DFT results

W on the Hf sublattice at the 180° domain boundary on (100) in polar orthorhombic HfO2 (Pca2_1, No. 29), reversed tetragonal distortion with in-register polar layers, q = +2, site (0, 0, 0) of the nonpolar parent cell, 51 Å² of wall per defect, wall motion via oxygen crossing the cation plane by r2SCAN+rVV10 (remark: not checked against measurements) → pristine-wall migration barrier for the same area of wall 0.097 eV
substitutional Cd on the Al site at the 180° domain wall lying in the (11-20) plane of wurtzite AlN, a-plane (armchair) inversion domain boundary, q = -1, one defect in every 107 Å² of boundary, no bowing during motion by PBEsol on r2SCAN+rVV10 geometries (remark: not checked against measurements) → pristine-wall migration barrier for the same area of wall 1.873 eV
La on the Hf sublattice at the 180° domain boundary on (010) in polar orthorhombic HfO2 (Pca2_1, No. 29), tetragonal pattern maintained, polar layers aligned, -2% biaxial strain orthogonal to the polar axis, defect charge q = -1, located at (0, 0, 0) of the non-polar parent cell, one defect per 52 Å² of wall, oxygen staying within its cation tetrahedron as the wall moves by PBEsol on r2SCAN+rVV10 geometries (remark: not checked against measurements) → pristine-wall migration barrier for the same area of wall 0.131 eV
Sc substituting for Al paired with an N vacancy at the 180° domain wall on (21-30) in wurtzite AlN, IDB* wall with one kink per 2.5 unit cells, moving by kink propagation, q = +1, defect sites (0.333, 0.667, 0) and (-0.333, 0.333, 0) in the non-polar parent cell, wall area per defect 123 Å² by HSE06 on r2SCAN+rVV10 geometries (remark: not checked against measurements) → pristine-wall migration barrier for the same area of wall 1.497 eV
substitutional Zn on the Al site at the 180° domain wall lying in the (10-10) plane of wurtzite AlN, inversion domain boundary of zigzag IDB* type, charge state -1, wall area per defect 185 Å², wall advancing as a flat plane by HSE06 on r2SCAN+rVV10 geometries (remark: not checked against measurements) → pristine-wall migration barrier for the same area of wall 5.947 eV